Calculated properties

## Y16MnGa15O48 (P1)
r2SCANh results
calculated energy band gap: 2.9 eV